Computed values

bare (10-10)-oriented GaN surface, ordered monolayer of the phosphonic acid C11H26NO3P (R-PO(OH)2 → RPO3H* + H*, R = 11-aminoundecyl, H* on a surface anion), grafting density 3.04 molecules/nm², 1 per simulation cell | rev-vdW-DF2 (remark: protons moved, so the layer isn't quite the equation's product) | number of gauche defects in the tails 0 per cell | mean number of surface anchoring bonds 2 per molecule | mean bond length between adsorbate O and surface Ga 1.85 Å
a-GaZnO (Ga:Zn = 5:1), O atom (bonded to 2 Ga and 1 Zn; 3.04 Å from the defect) at an O vacancy with one H 2.9 Å away (charge -1; as H on metal; the missing O was bonded to 3 Ga; the metals nearest to the vacant site are Ga at 1.6 Å, Ga at 1.6 Å, Ga at 2.1 Å, Ga at 3.4 Å and Ga at 3.4 Å) | DFT (r2SCAN) (remark: such values missed their lab check; a learned potential made the glass; metals trap two of the electrons) | ¹⁷O quadrupolar coupling constant C_Q 4.32 MHz | asymmetry parameter η of the electric field gradient tensor 0.70
a-InGaO (In:Ga = 1:5), O atom (bonded to 1 In and 2 Ga; 3.23 Å from the defect) at an O vacancy (charge 0; the missing O was bonded to 3 Ga; nearest metals Ga at 1.5 Å, Ga at 1.8 Å, Ga at 2.4 Å, Ga at 2.9 Å and In at 3.6 Å) | HSE06 on r2SCAN geometries (remark: such values missed their lab check; a learned potential made the glass) | ¹⁷O quadrupolar coupling constant C_Q 4.77 MHz
aminated monoclinic HfO2(001), with 3.8 bridging NH2 and 3.8 bridging OH per nm², Xe atom (no bond to the surface) of reacted XeF2 (split into Xe (with no bond to the surface) and 2 × F (on Hf)), coverage 0.95 per nm² | r2SCAN ΔSCF on r2SCAN+rVV10 geometries (remark: not checked against measurements; the surface is metastable, as it has a lower form; other products may be lower) | Xe 3d5/2 binding energy shift relative to Xe bonded to 2 F in gas-phase XeF2 -4.66 eV | Xe 3d5/2 XPS shift due to initial-state effects, relative to Xe with 2 bonded F neighbors in XeF2 vapor -3.85 eV | final-state relaxation contribution to the Xe 3d5/2 chemical shift from xenon bonded to 2 fluorine atoms in the free XeF2 molecule -0.81 eV
a-GaZnO (Ga:Zn = 2:1), Ga atom (bonded to 4 O; 3.90 Å from the defect) at an O vacancy (charge 0; the missing O was bonded to 2 Ga and 1 Zn; nearest metals Ga at 1.4 Å, Zn at 1.7 Å, Ga at 1.8 Å, Zn at 3.3 Å and Ga at 3.5 Å) | DFT (r2SCAN) (remark: not checked against measurements; a learned potential made the glass; with the core hole its sign may differ) | Ga 1s binding energy shift in the initial-state approximation, relative to the Ga mean in the pristine film 0.03 eV | initial-state contribution to the Ga 1s binding energy shift, referenced to the same atom with no defect present -0.03 eV
ZnSe, vacancy–H complex (V_Se–H_i), charge -1, C2v symmetry, local vibrational mode: the 3rd highest of 3, a bend or wag of H across its bonds to Zn and Zn | DFT (r2SCAN) (remark: the cell may be too small) | change in harmonic wavenumber upon deuteration at the defect's H site -167.4 1/cm | harmonic H/D frequency ratio with the defect's H replaced by D 1.404
a-InGaO (In:Ga = 2:1), O atom (of those within 4 Å) whose 1s level changes most at an O vacancy (charge +2) | HSE06 on r2SCAN geometries (remark: such values missed their lab check; a learned potential made the glass; some sites aren't minima in HSE06; some sites include a lasting rearrangement of the glass) | mean abs(C_Q) of ¹⁷O over 5 sites coordinated by 3 In 5.54 MHz | mean magnitude of the ¹⁷O quadrupolar coupling constant C_Q over the 6 sites coordinated by 3 In and 1 Ga 3.39 MHz | mean magnitude of the ¹⁷O quadrupolar coupling constant C_Q over the 4 sites coordinated by 1 In and 2 Ga 5.87 MHz
a parallel bilayer of GaSe midway between AbbA BccB and AbbA CaaC stacking, at -4% biaxial strain, sites lettered from the bottom, anions in capitals | DFT-LDA (remark: not checked against measurements) | relative energy with respect to AbbA BccB stacking 10.94 meV per unit cell | vertical distance between the nearest atomic planes of adjacent layers 3.315 Å
the gas-phase dissociative ionization e⁻ + MnCp(CO)(SMe2) → MnCp(SMe2) + CO⁺ + 2 e⁻ | r2SCAN-D4//ωB97X-D3(BJ) (remark: not checked against measurements) | thermochemical threshold E_th(0 K) 15.97 eV
formation of CHOH* and O* from HCOOH* on the Rh(111) slab with Cp preadsorbed at a surface density of 1.9 nm⁻², slab cell with a surface area of 1.57 nm² | harmonic transition-state theory on r2SCAN+rVV10//rev-vdW-DF2 (remark: the same calculation in rev-vdW-DF2 missed its lab check on clean surfaces' barriers; any barrier to entering the layer is left out; the slab's lower magnetic state isn't used) | log10(s_r) at 300 °C, with s_r the reactive sticking coefficient without blocking by the layer -4.9
α-cristobalite SiO2(101) surface with 4.9 single silanol groups per nm², band of the O-H stretch of OH bonded to Hf and Si (one mode per cell) at the reacting site after the step O-HfBr3* + H2O → O-HfBr2(OH)* + HBr (earlier: HfBr4 binds at O-H and loses Br as HBr), 1.6 nm² per periodic cell | DFT (PBEsol) (remark: not checked against measurements; the product may have lower forms; rough, from few k-points) | absolute IR intensity A per cell (E ∥ surface, both directions summed) 160 km/mol
the gas-phase oxidative addition MoBr4 + CH4 → MoH(CH3)Br4 | r2SCAN-D4//ωB97X-D3(BJ) (remark: the same calculation in ωB97M-V missed its lab check on activation energies) | H(TS) − H(separated reactants) at 298 K on the singlet (S = 0) surface 192.3 kJ mol⁻¹
oxygen vacancy near the interface of silicon (001) with Al2O3, 2.3 Å into amorphous Al2O3 from interface 2, the lower (001) face of Si against Al2O3, site bonded to 3 Al | hybrid DFT (HSE06) (remark: one site in one model; includes a wider rearrangement of the stack; not converged with the cell's size; a lower structure may be missing; this method missed its lab check) | defect effective U parameter centered on charge state +1 0.30 eV
NiSi2(111)/α-quartz SiO2(0001) coincidence interface with Si and O terminations respectively, B on a Si site, 0.88 nm² of interface per solute atom, surface cell ratio 7:4, relative rotation 19.1°, residual SiO2 strain 2.4% / 2.4% | DFT (PBEsol) (remark: the same calculation in r2SCAN missed its lab check; an idealized interface, with no sites tried inside the SiO2; the partner has distorted; the conductor would break within itself first; the bare oxygen-rich face may have a lower form) | change in ideal work of separation per segregant atom, Rice-Wang thermodynamic model, segregant on the NiSi2 fracture surface (negative if embrittling) 0.25 eV
WC [P-6m2], Br trapped at a vacancy of W, Br next to 6 C and 2 W | DFT (r2SCAN) | shortest bromine-carbon distance 2.11 Å | shortest bromine-tungsten distance 2.65 Å | off-centre distance of bromine from the closest ideal tungsten site (vacated) 0.37 Å
4H-SiC [P63mc, No. 186], Be–Cl complex (Be_Si–Cl_C), hexagonal (h) C site and quasicubic (k) Si site, spin moment 0 μB (q = +1) and 1 μB (q = 0), metastable at q = +1 | hybrid DFT (HSE06) (remark: depends on the cell's size; such values missed their lab check) | Franck–Condon relaxation energy in charge state +1 after a vertical transition from charge state 0 0.70 eV | Huang–Rhys factor S for relaxation in charge state +1 from the geometry of charge state 0 13 | ħω_eff, charge state q = +1, along the +1/0 configuration coordinate 51 meV | Franck–Condon relaxation energy in charge state 0 after a vertical transition from charge state +1 0.43 eV | Huang–Rhys factor S for relaxation in charge state 0 from the geometry of charge state +1 8.1 | ħω_eff, charge state q = 0, along the +1/0 configuration coordinate 46 meV
wurtzite ZnS with Ca on 16.7% of the cation sites, stress-free, one quasi-random Zn40Ca8S48 cell, uniform polarization reversal through the layered hexagonal structure | HSE06 on r2SCAN+rVV10 geometries (remark: not checked against measurements) | switching barrier E_b 235.6 meV per formula unit
cubic BN, substitutional Ga impurity at the B site (Ga_B), charge-neutral | HSE06 (partly with r2SCAN force constants) + T-matrix (remark: not checked against measurements) | first (lowest) phonon-scattering resonance frequency, from phase shifts, whether sharp or broad 7.4 THz
amorphous 3:1:1 indium-gallium-zinc oxide, O atom (bonded to 2 In and 2 Zn; 3.98 Å from the defect) at interstitial H (charge -1; as H on metal; nearest metals In at 1.9 Å, In at 1.9 Å, Ga at 3.2 Å, Ga at 3.3 Å and Ga at 3.3 Å) | HSE06 on r2SCAN geometries (remark: such values missed their lab check; a learned potential made the glass; usually not the lowest form at this charge) | ¹⁷O quadrupolar coupling constant C_Q 2.85 MHz
interstitially incorporated Ni in amorphous Ta3N5, charge +2 e, most stable site in each amorphous cell, cell-averaged | DFT (r2SCAN) (remark: a learned potential made the glass) | q_Bader(Ni) 1.00 e | net spin magnetization 1 μB
interfacial N dangling bond backed by two Si and one Ga, with H added, in Si3N4 on the polar faces of GaN, interface 1 between GaN (Ga face, (0001)) and amorphous Si3N4, 1.1 Å into the Si3N4 | hybrid DFT (HSE06) (remark: one site in one model; shallow levels aren't counted; a lower structure may be missing; a form with H as a separate proton is probably lower) | charge state with the lowest formation energy at every Fermi level in the GaN gap 0.00 e
clean c-TaN(100) with a distorted structure, C atom (bonded to 3 H and C; one of 2 alike) of intact adsorbed Ru(EtCp)2, surface concentration Γ = 0.65 nm⁻² | r2SCAN on r2SCAN+rVV10 geometries (remark: the thin slab distorts; the surface is metastable, as it has a lower form; a lower magnetic state wasn't used; partly dissociated, with a bond stretched by over 18%; a bond of the surface opens; the hole is probably overscreened in this small cell; a charge-transfer final state, so the main line may lie higher) | C Bader charge (core-hole state, incl. hole charge) -1.11 e | number of electrons gained by the adsorbate on core-hole formation from Bader analysis, which overestimates the charge transfer 0.66
Ta4N5 [I4/m, No. 87], Y in an interstitial position (Y_i) | RPBE on r2SCAN geometries (remark: not checked against measurements) | solution energy of Y relative to bulk Y 0.36 eV
decomposition of SiH3CH3* to CH3* + SiH3* on C54-structured TiSi2(111) with Si termination and a precoverage of 4.4 CH3CH(CH3)O/nm², slab cell with a surface area of 1.36 nm² | harmonic transition-state theory on r2SCAN+rVV10//rev-vdW-DF2 (remark: the same calculation in rev-vdW-DF2 missed its lab check on clean surfaces' barriers; the layer has a lower arrangement that the search missed; the surface itself rearranges; counts from the reactant's rearranged layer; the top may be too high, as its layer is in a higher form than the reactant's; the search may have missed a lower arrangement of the layer) | log10(s_r) at 300 °C, with s_r the reactive sticking coefficient without blocking by the layer -21.2